Compound, Symmetry, System, Method, Remark, Distance between the Ta-O neighbours that the load stretches most (at 15% tensile strain) [Å], Distance between the Ta-O neighbours that the load stretches most (at 17.5% tensile strain) [Å], Distance between the Ta-O neighbours that the load stretches most (at 20% tensile strain) [Å], Distance between the Ta-O neighbours that the load stretches most (at 22.5% tensile strain) [Å], Distance between the Ta-O neighbours that the load stretches most (at 25% tensile strain) [Å], Distance between the Ta-O neighbours that the load stretches most (at 27.5% tensile strain) [Å]
KTaO3 (potassium tantalum oxide), Pm-3m, "cubic perovskite structure, in tension along [100], other stresses relaxed", DFT-r2SCAN, past the first instability in r2SCAN, 2.295, 2.344, 2.394, 2.444, 2.494, 2.544